Computed values

| formula | space group | method | result |
|---|---|---|---|
| Ag2RuF6 | P42/mnm, #136 | DFT (r2SCAN) | electron density of states mass 15 m_e; effective density of conduction states at 300 K 1.5e+21 per cm³; distance to the next conduction band of its spin 0.00 eV; distance to the conduction bottom of the other spin 1.37 eV; hole mass 4.9 m_e; hole density of states mass 5.8 m_e |
| Tl(NH3)2F | C2/c | r²SCAN+rVV10 | electron density of states mass 1.2 m_e; effective density of conduction states at 300 K 3.3e+19 per cm³; distance to the next conduction band 1.12 eV; hole mass 1.4 m_e; hole density of states mass 2.7 m_e; effective density of valence states at 300 K 1.1e+20 per cm³ |
| Rb2Ag2SnTe4 | Fmm2, #42 | r²SCAN+rVV10 | electron density of states mass 0.39 m_e; effective density of conduction states at 300 K 6.1e+18 per cm³; distance to the next conduction band 1.87 eV; hole mass 0.62 m_e; hole density of states mass 0.91 m_e; effective density of valence states at 300 K 2.2e+19 per cm³ |
| LaMg2ZnP3 | P63/mmc, #194 | DFT (r2SCAN) | electron density of states mass 1.4 m_e; effective density of conduction states at 300 K 4.2e+19 per cm³; distance to the next conduction band 0.00 eV; hole mass 0.60 m_e; hole density of states mass 1.3 m_e; effective density of valence states at 300 K 3.7e+19 per cm³ |
| Tl2HgNpCl6 | R3, #146 | r²SCAN+rVV10 | electron density of states mass 18 m_e; effective density of conduction states at 300 K 2e+21 per cm³; distance to the next conduction band of its spin 0.01 eV; distance to the conduction bottom of the other spin 0.46 eV; hole mass 5.0 m_e; hole density of states mass 3.6 m_e |
| C10H13BiI2O2 | C2/c, #15 | r²SCAN+rVV10 | electron density of states mass 9.7 m_e; effective density of conduction states at 300 K 7.6e+20 per cm³; distance to the next conduction band 0.00 eV; hole mass 2.6 m_e; hole density of states mass 4.8 m_e; effective density of valence states at 300 K 2.6e+20 per cm³ |
| ordered Cs1.5K0.5HgF4 | P-3m1, #164 | DFT (r2SCAN) | electron density of states mass 0.81 m_e; effective density of conduction states at 300 K 1.8e+19 per cm³; distance to the next conduction band 1.14 eV; hole mass 7.8 m_e; hole density of states mass 16 m_e; effective density of valence states at 300 K 1.6e+21 per cm³ |
| Rb2LaCeO4 | P2/m, #10 | r²SCAN+U | electron density of states mass 0.93 m_e; effective density of conduction states at 300 K 2.2e+19 per cm³; distance to the next conduction band of its spin 0.06 eV; hole density of states mass 26 m_e; effective density of valence states at 300 K 3.4e+21 per cm³; distance to the next valence band of its spin 2.80 eV |
| Rb2TlGa3F12 | R-3m, #166 | DFT (r2SCAN) | electron density of states mass 2.9 m_e; effective density of conduction states at 300 K 1.3e+20 per cm³; distance to the next conduction band 1.46 eV; hole mass 7.9 m_e; hole density of states mass 17 m_e; effective density of valence states at 300 K 1.7e+21 per cm³ |
| BaSnS3 | C2/c, #15 | r²SCAN+rVV10 | electron density of states mass 1.6 m_e; effective density of conduction states at 300 K 5.1e+19 per cm³; distance to the next conduction band 1.61 eV; hole mass 0.79 m_e; hole density of states mass 1.2 m_e; effective density of valence states at 300 K 3.5e+19 per cm³ |
| CsHgCl3 | P32, #145 | r²SCAN+rVV10 | electron density of states mass 0.46 m_e; effective density of conduction states at 300 K 7.9e+18 per cm³; distance to the next conduction band 1.56 eV; hole mass 1.4 m_e; hole density of states mass 3.2 m_e; effective density of valence states at 300 K 1.5e+20 per cm³ |
| Na2CeBiSe4 | P2/m, #10 | r²SCAN+rVV10 | electron density of states mass 0.50 m_e; effective density of conduction states at 300 K 9e+18 per cm³; distance to the next conduction band of its spin 0.45 eV; distance to the conduction bottom of the other spin 0.01 eV; hole density of states mass 16 m_e; effective density of valence states at 300 K 1.6e+21 per cm³ |
| Th2N2Te | I4/mmm, #139 | DFT (r2SCAN) | electron density of states mass 0.81 m_e; effective density of conduction states at 300 K 1.8e+19 per cm³; distance to the next conduction band 0.46 eV; hole mass 0.51 m_e; hole density of states mass 1.6 m_e; effective density of valence states at 300 K 5.1e+19 per cm³ |
| Co(PO4)(OH) | P-1, #2 | r²SCAN+U | electron density of states mass 6.6 m_e; effective density of conduction states at 300 K 4.2e+20 per cm³; distance to the next conduction band of its spin 0.02 eV; hole mass 4.9 m_e; hole density of states mass 9.0 m_e; effective density of valence states at 300 K 6.8e+20 per cm³ |
| C16H12ClFO2S | P-1 | r²SCAN+rVV10 | electron density of states mass 6.9 m_e; effective density of conduction states at 300 K 4.6e+20 per cm³; distance to the next conduction band 0.08 eV; hole mass 8.3 m_e; hole density of states mass 6.1 m_e; effective density of valence states at 300 K 3.8e+20 per cm³ |
| NaZn2GaSe4 | I-42m, #121 | r²SCAN+rVV10 | electron density of states mass 0.16 m_e; effective density of conduction states at 300 K 1.6e+18 per cm³; distance to the next conduction band 1.42 eV; hole mass 0.82 m_e; hole density of states mass 0.93 m_e; effective density of valence states at 300 K 2.2e+19 per cm³ |
| strontium manganese trioxide | C2/m, #12 | r²SCAN+U | electron density of states mass 3.1 m_e; effective density of conduction states at 300 K 1.4e+20 per cm³; distance to the next conduction band of its spin 0.05 eV; hole mass 3.5 m_e; hole density of states mass 5.2 m_e; effective density of valence states at 300 K 2.9e+20 per cm³ |
| C4H2OS4 | P21/c, #14 | r²SCAN+rVV10 | electron density of states mass 8.8 m_e; effective density of conduction states at 300 K 6.6e+20 per cm³; distance to the next conduction band 0.00 eV; hole mass 4.7 m_e; hole density of states mass 5.5 m_e; effective density of valence states at 300 K 3.2e+20 per cm³ |
| TlAg2VCl6 | P1, #1 | r²SCAN+U+rVV10 | electron density of states mass 2.2 m_e; effective density of conduction states at 300 K 8.3e+19 per cm³; distance to the next conduction band of its spin 1.43 eV; distance to the conduction bottom of the other spin 1.26 eV; hole mass 2.0 m_e; hole density of states mass 3.0 m_e |
| caesium chlorochromate | Pnma, #62 | DFT (r2SCAN) | electron density of states mass 14 m_e; effective density of conduction states at 300 K 1.4e+21 per cm³; distance to the next conduction band 0.00 eV; hole mass 6.1 m_e; hole density of states mass 9.0 m_e; effective density of valence states at 300 K 6.8e+20 per cm³ |
| ordered Rb0.5K0.5VBr4 | R-3, #148 | r²SCAN+U+rVV10 | electron density of states mass 10 m_e; effective density of conduction states at 300 K 8.1e+20 per cm³; distance to the next conduction band of its spin 0.00 eV; distance to the conduction bottom of the other spin 0.95 eV; hole mass 9.9 m_e; hole density of states mass 9.0 m_e |
| RbCO3 | C2/c, #15 | DFT (r2SCAN) | electron density of states mass 11 m_e; effective density of conduction states at 300 K 8.9e+20 per cm³; distance to the next conduction band 0.00 eV; hole mass 7.9 m_e; hole density of states mass 22 m_e; effective density of valence states at 300 K 2.6e+21 per cm³ |
| K3Pr2DyTe6 | C2/m | r²SCAN+rVV10 | electron density of states mass 1.3 m_e; effective density of conduction states at 300 K 3.8e+19 per cm³; distance to the next conduction band 0.22 eV; hole mass 0.55 m_e; hole density of states mass 1.0 m_e; effective density of valence states at 300 K 2.5e+19 per cm³ |
| Cs2SiIBr5 | I4mm, #107 | r²SCAN+rVV10 | electron density of states mass 0.43 m_e; effective density of conduction states at 300 K 7e+18 per cm³; distance to the next conduction band 3.60 eV; hole mass 1.4 m_e; hole density of states mass 2.7 m_e; effective density of valence states at 300 K 1.1e+20 per cm³ |
| BaAlCl5 | C2/c, #15 | r²SCAN+rVV10 | electron density of states mass 0.51 m_e; effective density of conduction states at 300 K 9.2e+18 per cm³; distance to the next conduction band 0.78 eV; hole mass 11 m_e; hole density of states mass 15 m_e; effective density of valence states at 300 K 1.5e+21 per cm³ |
| C6H2Ag2N2O4 | P43, #78 | r²SCAN+rVV10 | electron density of states mass 5.6 m_e; effective density of conduction states at 300 K 3.3e+20 per cm³; distance to the next conduction band 0.00 eV; hole mass 4.2 m_e; hole density of states mass 3.7 m_e; effective density of valence states at 300 K 1.8e+20 per cm³ |
| C20H14ClN | P-1, #2 | r²SCAN+rVV10 | electron density of states mass 9.8 m_e; effective density of conduction states at 300 K 7.7e+20 per cm³; distance to the next conduction band 0.00 eV; hole mass 12 m_e; hole density of states mass 8.9 m_e; effective density of valence states at 300 K 6.7e+20 per cm³ |
| Eu2SiO4 | P21/c | DFT (r2SCAN) | electron density of states mass 0.30 m_e; effective density of conduction states at 300 K 4.2e+18 per cm³; distance to the next conduction band of its spin 0.51 eV; distance to the conduction bottom of the other spin 0.55 eV; hole density of states mass 37 m_e; effective density of valence states at 300 K 5.7e+21 per cm³ |
| Li2NpGeSe4 | P2/m, #10 | DFT (r2SCAN) | electron density of states mass 11 m_e; effective density of conduction states at 300 K 8.5e+20 per cm³; distance to the next conduction band of its spin 0.00 eV; hole mass 0.62 m_e; hole density of states mass 1.8 m_e; effective density of valence states at 300 K 6e+19 per cm³ |
| Rb2LiNbS4 | Fddd, #70 | r²SCAN+rVV10 | electron density of states mass 2.6 m_e; effective density of conduction states at 300 K 1.1e+20 per cm³; distance to the next conduction band 0.00 eV; hole mass 2.0 m_e; hole density of states mass 3.5 m_e; effective density of valence states at 300 K 1.6e+20 per cm³ |
| HfZr2Se6 | P-3m1, #164 | r²SCAN+rVV10 | electron density of states mass 1.9 m_e; effective density of conduction states at 300 K 6.4e+19 per cm³; distance to the next conduction band 0.07 eV; hole mass 0.54 m_e; hole density of states mass 2.0 m_e; effective density of valence states at 300 K 7e+19 per cm³ |
| sodium cobalt(II) phosphate | P21/c, #14 | r²SCAN+U | electron density of states mass 5.8 m_e; effective density of conduction states at 300 K 3.5e+20 per cm³; distance to the next conduction band of its spin 0.00 eV; hole mass 23 m_e; hole density of states mass 17 m_e; effective density of valence states at 300 K 1.7e+21 per cm³ |